With HSE, we obtain for the Pt-In-Sn compound Pt2InSn [#123] (on the lattice of Rh2InSn) a D(E) averaged from about 0.2 eV below to about 0.2 eV above EF of 0.256 states/eV per atom and a Fermi-surface average of vF of 10.10 10⁵ m/s.
With r²SCAN+SOC, we obtain for the Hf-Rh-Zn compound Hf4RhZn [#123] (+3% biaxial strain in the (001) plane, other dimensions held) a D(E) averaged from about 0.2 eV below to about 0.2 eV above EF of 0.567 states/eV per atom, an E_strained − E_unstrained of 31.87 meV atom⁻¹ and an avg. in-plane stress (+ = tension) of 8.390 GPa.
Calculations on ZnMoN2 (zinc molybdenum nitride) [#186] (+2% biaxial strain in the (10-10) plane) with GGA-PBEsol yield a D(E) averaged from about 0.2 eV below to about 0.2 eV above EF of 0.049 states/eV per atom, an E_strained − E_unstrained of 14.49 meV atom⁻¹ and an avg. in-plane stress (+ = tension) of 10.75 GPa.
With GGA-PBEsol, we obtain for the Ti-Nb-Pd compound Ti3Nb2Pd [#123] a D(E) averaged from about 0.2 eV below to about 0.2 eV above EF of 1.278 states/eV per atom, a Voigt–Reuss–Hill shear modulus of 41.67 GPa, a Hill-averaged Young's modulus of 114.7 GPa, a stiffness matrix element C11 of 193.9 GPa, a stiffness matrix element C12 of 146.6 GPa and a stiffness matrix element C13 of 123.0 GPa.
Calculations on the Ca-Ni-Al compound CaNi2Al [#166] with WC yield a D(E) averaged from about 0.2 eV below to about 0.2 eV above EF of 0.609 states/eV per atom and a Fermi-surface average of vF of 4.568 10⁵ m/s.
With HISS, we obtain for Zn3SnS4 [P4/mmm] a D(E) averaged from about 0.2 eV below to about 0.2 eV above EF of 0.086 states/eV per atom.
With GGA-PBEsol, we obtain for TiRu2CN2 [#8] (on the lattice of TiMo2CN2) a D(E) averaged from about 0.2 eV below to about 0.2 eV above EF of 0.508 states/eV per atom, an orientationally averaged unscreened plasma frequency of 4.051 eV and a (ρλ)_avg over directions of 11.84 10⁻¹⁶ Ω m².
With rev-vdW-DF2, we obtain for the Sr-Mg-Cu compound SrMgCu [#129] a D(E) averaged from about 0.2 eV below to about 0.2 eV above EF of 0.668 states/eV per atom.
With WC, we obtain for the Mo-Re compound MoRe8 [#139] a D(E) averaged from about 0.2 eV below to about 0.2 eV above EF of 1.032 states/eV per atom.
Calculations on the Ni-Cu-Pb compound NiCuPb2 [#164] with GAM yield a D(E) averaged from about 0.2 eV below to about 0.2 eV above EF of 0.646 states/eV per atom and a Fermi-surface average of vF of 6.440 10⁵ m/s.
Calculations on the Mg-Sr-Al compound MgSr2Al7 [#115] (on the lattice of MgLa2Al7) with WC (remark: doubtful) yield a D(E) averaged from about 0.2 eV below to about 0.2 eV above EF of 0.253 states/eV per atom.
With r²SCAN, we obtain for Ca2Os2Ge2C [#12] (+2.4% shear strain between [010] and [001]) a D(E) averaged from about 0.2 eV below to about 0.2 eV above EF of 0.323 states/eV per atom, an E_strained − E_unstrained of 1.783 meV atom⁻¹ and a tangential stress of 1.311 GPa.
Calculations on LaIr2Zn2B (lanthanum iridium zinc boride) [#123] with GGA-PBEsol yield a D(E) averaged from about 0.2 eV below to about 0.2 eV above EF of 0.232 states/eV per atom, a Voigt–Reuss–Hill shear modulus of 99.61 GPa, a Hill-averaged Young's modulus of 247.5 GPa, a stiffness matrix element C11 of 385.6 GPa, a stiffness matrix element C12 of 96.36 GPa and a stiffness matrix element C13 of 63.58 GPa.
Calculations on the Co-Ni-Ag-Al compound CoNiAgAl [#25] with r²SCAN+rVV10 yield a D(E) averaged from about 0.2 eV below to about 0.2 eV above EF of 0.542 states/eV per atom, a Fermi-surface average of vF of 4.243 10⁵ m/s, a DOS spin polarization near EF of -48.10 % and a largest single-site spin moment (m_max) of 1.773 μ_B.
With BEEF-vdW, we obtain for Pt3S [Cmcm] a D(E) averaged from about 0.2 eV below to about 0.2 eV above EF of 0.683 states/eV per atom.
With GGA-PBEsol, we obtain for Zr3Ga [Pm-3n] a D(E) averaged from about 0.2 eV below to about 0.2 eV above EF of 1.091 states/eV per atom, a Voigt–Reuss–Hill shear modulus of 56.37 GPa, a Hill-averaged Young's modulus of 144.4 GPa, a stiffness matrix element C11 of 207.6 GPa, a stiffness matrix element C12 of 60.90 GPa and a stiffness matrix element C44 of 47.22 GPa.
With GGA-PBEsol, we obtain for MnNiO2 (manganese nickel oxide) [#65] (at 12 GPa) a D(E) averaged from about 0.2 eV below to about 0.2 eV above EF of 0.670 states/eV per atom, a DOS spin polarization near EF of 12.73 % and a largest single-site spin moment (m_max) of 3.686 μ_B.
With r²SCAN+SOC, we obtain for the Zr-Ti-Rh compound Zr2TiRh3 [#123] a D(E) averaged from about 0.2 eV below to about 0.2 eV above EF of 0.921 states/eV per atom.
With HSE12s, we obtain for Pt7Ni2 [P-31m] (+2.4% biaxial strain in the (11-20) plane, other dimensions held) a D(E) averaged from about 0.2 eV below to about 0.2 eV above EF of 0.437 states/eV per atom, a DOS spin polarization near EF of -32.46 % and a largest single-site spin moment (m_max) of 1.667 μ_B.
Calculations on Si7C [Amm2] (+3.38% shear strain between [100] and [001]) with LAK yield a D(E) averaged from about 0.2 eV below to about 0.2 eV above EF of 0.033 states/eV per atom.
With HSE, we obtain for ScGeSe3 [#36] (+1% biaxial strain in the (010) plane) a D(E) averaged from about 0.2 eV below to about 0.2 eV above EF of 0.192 states/eV per atom.
With r²SCAN, we obtain for Al5N2As3 [#44] a D(E) averaged from about 0.2 eV below to about 0.2 eV above EF of 0.040 states/eV per atom.
With optB86b-vdW, we obtain for HfNb2WP4 [Pmm2] a D(E) averaged from about 0.2 eV below to about 0.2 eV above EF of 0.349 states/eV per atom.
With HSE, we obtain for Zr4RhGe (zirconium rhodium germanide) [#97] a D(E) averaged from about 0.2 eV below to about 0.2 eV above EF of 0.698 states/eV per atom, a Voigt–Reuss–Hill shear modulus of 32.96 GPa, a Hill-averaged Young's modulus of 91.31 GPa, a stiffness matrix element C11 of 197.4 GPa, a stiffness matrix element C12 of 99.95 GPa and a stiffness matrix element C13 of 110.9 GPa.